A sheet of WReO6 was studied in GGA-PBEsol, where its lowest zone-center optical phonon frequency (negative if imaginary) equals 56.85 cm^-1.
CuIn3 in C2/m was studied in GGA-PBEsol, where its N(E) within ~0.2 eV of EF equals 0.372 states/eV per atom and its mean carrier speed at the Fermi energy equals 10.48 10⁵ m/s.
CdZnSe2 in P3m1 was studied in GGA-PBEsol (remark: without LO-TO splitting), where its highest Γ-point phonon frequency equals 210 cm^-1.
Within AM05, TiCo6Ge4Si2 in P-6m2 is found to have an E_f of -0.50 eV per atom.
Within DFT-LDA, CdZrO2Br2 in P4mm (at 4 GPa) is found to have an average electron effective mass of 0.34 m₀.
Within GGA-PBEsol, TaRu2Co in P4/mmm is found to have a Debye temperature ΘD from the average sound velocity of 444.8 K.
Within PBE+D3(BJ), Al2SeS in R3m (on the lattice of Ga2SeS) is found to have an average electron effective mass of 0.43 m₀.
Within WC, Mg2HgSeTe2 in P3m1 is found to have a c13 of 28.82 GPa, a c33 of 59.74 GPa, a c44 of 9.61 GPa, a Poisson's ratio (Voigt–Reuss–Hill average) of 0.366, a longitudinal sound speed in the polycrystalline material of 3.378 km s⁻¹ and a transverse wave speed cT in a polycrystalline solid of 1.555 km s⁻¹.
wurtzite HgS in P63mc was studied in GGA-PBE, where its calculated density equals 7.155 g/cm^3, its mean nearest-neighbor separation equals 2.594 angstrom, its unit-cell parameter a equals 4.244 angstrom, its lattice parameter c equals 6.925 angstrom and its ⟨dNN⟩ (Hg site, 4-fold coordination) equals 2.598 angstrom. In experiments on HgS (phase not stated), the density is 8.1 g/cm³ (given as specific gravity).
Within r²SCAN, Ti3P-type Ta3Si (+1.6% uniaxial strain along [001], other dimensions held) is found to have a N(E) within ~0.4 eV of EF of 0.534 states/eV per atom, a strain energy per atom of 4.373 meV per atom and a uniaxial stress (+ tensile, − compressive) of 5.155 GPa.
HfZr2GeO8 in R-3m was studied in MACE-MPA-0 (machine-learned potential), where its atomic volume equals 10.8 Å³/atom.
tetragonal BaO2 (-1% uniaxial strain along [100]) was studied in optB88-vdW, where its average electron effective mass equals 0.57 m₀.
W2SSe3 in C2/m (+3% shear strain between [010] and [100]) was studied in PET-OMat-S+D3(BJ) (machine-learned potential), where its strain energy per atom equals 0.916 meV per atom and its shear stress component equals 0.491 GPa.
Within GGA-PBE, SrPbTi2O6 in Pmn21 is found to have an E_f of -2.71 eV per atom.
Within DFT-LDA, CdI2-type TiTe2 (at 1 GPa) is found to have a N(E) within ~0.2 eV of EF of 0.483 states/eV per atom and a mean carrier speed at the Fermi energy of 4.645 10⁵ m/s.
LuPb2NbO6 in P4/mmm was studied in GGA-PBEsol, where its theoretical direct gap Eg,dir equals 0.496 eV.
Gd2Ni14Sn3 in R3m was studied in PBE+U, where its magnetization M equals 0.73 Bohr magnetons per atom.
Within PBE+D3(BJ), Ga2B4N5As in P3m1 is found to have an E_f of -0.47 eV per atom.
MoCrSb4 in P2/m was studied in PET-OMat-S (machine-learned potential), where its compression modulus equals 53 GPa.
Mg4SnO5 in R-3m (on the lattice of Mg4ZnO5) was studied in GGA-PBE, where its mean nearest-neighbor separation equals 2.100 angstrom and its ⟨dNN⟩ (Sn site, 6-fold coordination) equals 2.430 angstrom.
cubic CaZrO3 in Pm-3m (at 3 GPa) was studied in r²SCAN, where its lowest zone-center optical phonon frequency (negative if imaginary) equals -179.2 cm^-1.
Within DFT-LDA, SnGe2O6 in C222 (on the lattice of SnSi2O6) is found to have a theoretical E_gap of 3.17 eV.
Within MACE-MPA-0 (machine-learned potential), SrAl2HfO6 in P4/mmm is found to have a c44 of 110.7 GPa.
Within r²SCAN, MgLa2BiO6 in R-3 (at 8 GPa) is found to have a theoretical E_gap of 0.00 eV.